First-principles data

With optB88-vdW//rev-vdW-DF2, we obtain for the reaction cyclo[CCH(O)CHCHCHCH2]* + O* → cyclo[CCH(O)CHCHCHCH]* + OH* on Rh(211) (remark: the same calculation in rev-vdW-DF2 missed its lab check) an activation barrier from the separately adsorbed reactants of 1.42 eV.

With r2SCAN + SOC, we obtain for B2 Mo2 Ta1 (#127) (r²SCAN geometry) a product ρλ of resistivity and mean free path (constant mean free path, along a) of 11.0 ×10⁻¹⁶ Ω m², a product ρλ of resistivity and mean free path (constant mean free path, along c) of 14.2 ×10⁻¹⁶ Ω m² and a product ρλ of resistivity and mean free path (constant mean free path, from the conductivity's mean over directions) of 11.9 ×10⁻¹⁶ Ω m².